Formula & Case & Functional & Remark & ε(+2/+1) − E$_{VBM}$, InAs [eV] & Depth of the (+2/+1) level below the InAs conduction band minimum [eV] & (+2/+1) charge transition level above the a-HfO$_2$ VBM [eV] & Thermodynamic transition level (+2/+1), energy below the conduction band minimum of amorphous HfO$_2$ [eV] & ε(+2/0) − E$_{VBM}$, InAs [eV] & Depth of the (+2/0) level below the InAs conduction band minimum [eV] \\
\hline
arsenic on the indium site near the HfO$_2$/InAs(001) interface (In-terminated InAs) & in the InAs slab, 0.9 Å away from its lower cation-terminated (001) boundary with HfO$_2$ (interface no. 2), bonded neighbours 2 As and 2 O & HSE06 & one site in one model; one charge is only metastable; this method missed its lab check & 0.81 & -0.56 & 2.96 & 2.60 & 0.68 & -0.43 \\